Calculated properties

Q: What does rev-vdW-DF2 give for InBP2 (P-6m2, no. 187)?
A: The formation energy from the elements is 0.97 eV/atom.

Task: estimate the LDA result for Ga3NSb2 (Immm, no. 71) (remark: doubtful: it includes the strain energy of another functional's geometry).
Answer: formation energy from the elements -0.02 eV/atom

Q: What does r2SCAN give for Pt2NiPdGe2Si2 (Pm) (remark: doubtful: it includes the strain energy of another functional's geometry)?
A: The formation energy from the elements is -0.48 eV/atom.

Q: What does PBE+D3(BJ) give for Hf2S3Te (P3m1, no. 156)?
A: The formation energy from the elements is -1.46 eV/atom.